| Formula | Space group | System | Theory | Remark | Result |
|---|---|---|---|---|---|
| the transition state of the gas-phase protolysis IrClF5 + HCl → IrCl2F4 + HF | - | quartet path, step 2 of 2 | ωB97X-D3(BJ) | - | Ir-F internuclear distance for the bond broken in going from reactants to products 2.66 Å; iridium-fluorine bond order from Mayer analysis for the bond that the reaction breaks 0.14; H-Cl internuclear distance for the bond broken in going from reactants to products 3.78 Å; hydrogen-chlorine bond order from Mayer analysis for the bond that the reaction breaks 0.00; Ir-Cl bond distance (bond that forms during the reaction) 3.06 Å; MBO(Ir–Cl) for the bond formed during the reaction 0.16 |
| reaction IrCp(CO)2* → Ir(cyclo[CCHCHCHCH])(CO)2* + H* on Ir(211) precovered with 7.7 O per nm² | - | 1.82 nm² cell | optB88-vdW//rev-vdW-DF2 | the same calculation in rev-vdW-DF2 missed its lab check on clean surfaces' barriers; further bonds break past the saddle | Ea,app (from the gas-phase reactant) -1.31 eV; transition-state energy relative to that on the clean surface, both referenced to the gas phase 2.72 eV |
| hexagonal GeO2 | - | Hf–vacancy defect pair (Hf_Ge–V_Ge), charge -1, spin 1/2, about C1 symmetry, nucleus: O with 1 Ge at 1.70 Å and 1 Hf at 2.10 Å, part of the defect, 2.51 Å from the atom with the most spin | r2SCAN on HSE06 geometries | - | e²qQ/h for ¹⁷O -6.62 MHz; net unpaired spin inside the atomic Voronoi polyhedron 0.035 electrons |
| ZrCl4 on unpassivated, bare Cu(110) | - | coverage 0.93 per nm², intact | r2SCAN+rVV10 | - | min. d(Zr–Cu), adsorbate Zr to surface Cu 2.76 Å; min. d(Cl–Cu), adsorbate Cl to surface Cu 2.31 Å; largest change in Zr-Cl bond length on adsorption 0.181 Å |
| amorphous Ga-Zn oxide (Ga:Zn = 1:5) | - | O atom (bonded to 4 Zn; 3.15 Å from the defect) at an O vacancy (charge 0; the missing O was bonded to 1 Ga and 2 Zn; nearest metals Ga at 1.5 Å, Zn at 1.5 Å, Zn at 2.2 Å, Zn at 3.2 Å and Zn at 3.6 Å) | HSE06 on r2SCAN geometries | such values missed their lab check; a learned potential made the glass | C_Q(¹⁷O) 2.74 MHz |
| the second transition state in the aqueous cleavage of the Si-O bond of Si(OH)2-O in the ring Si(OH)2O(SiH2O)2 (a cluster model of strained SiO2) by F⁻ with NH4⁺ | - | 3 further explicit waters, etchant at 1 mol/L, its parts already together, associative path; at this point: Si-O breaks | ωB97M-V/SMD//B3LYP-D4 | - | Wiberg index of the scissile Si–O bond to the leaving group 0.20; partial charge on the central Si from IAO population analysis 1.96 e; IAO partial charge of the leaving oxygen atom -1.07 e |
| amorphous InZnO_x (In/Zn = 1/3) | - | In atom (with a share of the trapped electrons; neighbours O at 2.14, 2.15, 2.26 and 2.42 Å; nearest metal In at 2.84 Å; 2.02 Å from the defect) at an O vacancy holding one H (charge -1; as H on metal; the missing O was bonded to 3 In and 1 Zn; nearest metals In at 1.6 Å, In at 2.0 Å, Zn at 2.3 Å, In at 2.7 Å and In at 3.6 Å) | HSE06 ΔSCF on r2SCAN geometries | not checked against measurements; a learned potential made the glass; it may ionize in a larger cell; metals trap two of the electrons, and in HSE06 such forms are almost never as stable as charge +1; without the cell's charged background, about 0.2 eV higher per unit of positive charge | In 3d XPS binding energy shift vs. the mean over In atoms in the defect-free film -0.63 eV |
| cubic Y2O3 | Ia-3 | Ge on Y's site next to interstitial O, charge 0, spin 1/2, on the Y site with 6 O at a mean 2.28 Å, about C1 symmetry | DD-PBE0 on HSE06 geometries | this charge is never the stable one | combined contribution of all germanium atoms to the net spin magnetisation 0.01 electrons; combined contribution of all oxygen atoms to the net spin magnetisation 1.02 electrons; combined contribution of all yttrium atoms to the net spin magnetisation -0.03 electrons |
| SiH2I2* → SiHI2* + H* on I-precovered, Si-terminated NbSi2(10-12) (5.2 I/nm²) | - | 1.53 nm² cell | rev-vdW-DF2 | the surface itself rearranges | TS Si···H distance (bond cleavage) 1.58 Å; imaginary frequency of the transition state (magnitude, rigid slab) 85 cm⁻¹; Q_ads^TS (Bader, net) -0.25 e; ZPVE correction to the forward barrier height -0.07 eV |
| amorphous GaZnO_x (Ga/Zn = 1/2) | - | O atom (bonded to 2 Ga and 1 Zn; 2.82 Å from the defect) at interstitial H (charge -1; as H on metal; nearest metals Ga at 1.7 Å, Zn at 1.7 Å, Ga at 2.6 Å, Zn at 2.9 Å and Zn at 3.3 Å) | r²SCAN | not checked against measurements; a learned potential made the glass; usually not the lowest form at this charge; without the cell's charged background, about 0.2 eV higher per unit of positive charge; with the core hole its sign may differ | initial-state O 1s core-level shift (CLS) from the mean O binding energy in the defect-free film -0.07 eV; defect-induced initial-state shift in the O 1s binding energy of the same atom 0.07 eV |
| nonpolar orthorhombic Pbcn polymorph of HfO2 at cation fractions of 3.12% La and 3.12% P | - | stress-free, one quasi-random Hf30LaPO64 cell | r2SCAN+rVV10 | - | ECN of La 6.5; mean bond distance of La to its bonded neighbours 2.391 Å; ECN of Hf 5.6; mean bond distance of Hf to its bonded neighbours 2.076 Å; ECN of P 3.9; mean bond distance of P to its bonded neighbours 1.552 Å |
| gas-phase silylation Pt(MeCp)(CH3)3 + Si2Cl6 → Pt(SiCl3)(MeCp)(CH3)2 + SiCl3CH3 | - | - | PW6B95-D3(BJ)//ωB97X-D3(BJ) | not checked against measurements; part of the path wasn't followed, so the barrier may be higher; a far lower saddle may exist | H(TS) − H(separated reactants) at 298 K on the singlet (S = 0) surface 186.4 kJ/mol |
| clean (111) surface of Cu2O | - | C atom (bonded to 2 H, O and C) of intact adsorbed EtOH, coverage 0.81 per nm² | PBEsol ΔSCF on r2SCAN+rVV10 geometries | its lab check passed, but had no case like this; another termination may be more stable; the surface is metastable, as it has a lower form; includes a rearrangement of the slab; less sure, as electrons probably drifted into a level that the hole pulls down | C 1s binding energy (referenced to the vacuum level of the adsorbate-free surface, calibrated to one measured line) 292.06 eV |
| solid Pt(C8H8NO)2 (C8H8NO has SMILES CC([O-])=Cc1ccccn1) | - | molecular crystal, space group P21/c, 2 formula units per primitive cell, hypothetical packing copied from the Pd analogue | rev-vdW-DF2 | this method missed its lab check on differences between like compounds; probably too high, as the crystal has no thermal expansion or disorder | S_gas − S_solid at 298 K and 1 bar 247 J/(mol K) |
| hydrogen interstitial (H_i) in amorphous In-Mg oxide with In:Mg = 5:1 | - | 145-atom sample no. 1 | HISS + transition-state theory with r2SCAN prefactors | a learned potential made the glass; the activation energy is too high, to judge by measurements on In-Ga-Zn oxides | log D (base 10, D in cm²/s) for the +1 charge state at 100 °C -19.9; log D (base 10, D in cm²/s) for the +1 charge state at 200 °C -16.0; log D (base 10, D in cm²/s) for the +1 charge state at 300 °C -13.5; log D (base 10, D in cm²/s) for the +1 charge state at 400 °C -11.8 |
| InGaZnO4 in a low-density amorphous state at 5.24 g/cm³ | - | metal with a share of the trapped electrons at interstitial H (charge -1; with two electrons trapped on metals) | LAK on r2SCAN geometries | such values missed their lab check; a learned potential made the glass; some sites may ionize in a larger cell; most sites include a lasting rearrangement of the glass; most sites are probably less stable than at charge +1 | ⁶⁷Zn nuclear quadrupole coupling constant C_Q (mean absolute value, 5 sites with Zn in that position) 25.1 MHz; smallest absolute ⁶⁷Zn NQCC (C_Q) of 5 sites with Zn in that position 10.7 MHz; largest absolute ⁶⁷Zn NQCC (C_Q) of 5 sites with Zn in that position 42.4 MHz; 1σ variation over 5 Zn sites in the unsigned ⁶⁷Zn NMR quadrupolar coupling C_Q 11.8 MHz |